[r²SCAN-D4//ωB97X-D3(BJ)] the gas-phase dissociation HfCp2Br2 → HfCp2Br + Br (remark: not checked against measurements): energy required to break the bond at T = 0 K = 3.93 eV
[PBE0-D3(BJ)//ωB97X-D3(BJ)] AlOCl2 → AlCl2 + O (gas phase) (remark: not checked against measurements): energy required to break the bond at T = 0 K = 4.41 eV